| Compound | Symmetry | Functional | Result |
|---|---|---|---|
| gallium-doped germanium grown at 700 °C with a dopant concentration of 10^19.45 cm⁻³ | - | r²SCAN | log10 of the holes per cm³ 19.45; log10 of the solubility per cm³ 20.82; supersaturation -0.755 eV |
| Ac2Pt | Pnma | r²SCAN | formation energy -0.84 eV per atom |
| Si: the Si(001) surface with 1 B, 2 P and 2 H added, and 2 Si removed, structure 9cba28 | - | PBEsol | energy from the start -2.21 eV |
| Ba2Be3O5 (0001) | P321 | r²SCAN+rVV10 | surface energy 0.50 J/m² |